r2SCAN+rVV10 with HSE06 band edges predicts that trigonal MgBr₂(0001) covered by cubic ScN(100) has a valence band offset (ScN relative to MgBr₂) of 3.99 eV and a conduction band offset (ScN relative to MgBr₂) of -0.548 eV.
r2SCAN+rVV10 predicts that tetragonal YSi₂(001) on a trigonal BaMg₂P₂(101̄1) substrate has a minimum interfacial distance of 2.28 Å and an interface dipole potential of 1.94 eV.
r2SCAN+rVV10 predicts that orthorhombic NaAlF₄(010) on an orthorhombic Zn₂SnO₄(100) [spinel (110)] substrate has a work of separation of 0.662 J/m2, a minimum interfacial distance of 1.94 Å and an interface dipole potential of -0.757 eV.
r2SCAN+rVV10 with HSE06 band edges predicts that the orthorhombic perovskite-structured CaZrO₃(001)–Rh(001) interface has an electron injection barrier of 2.20 eV.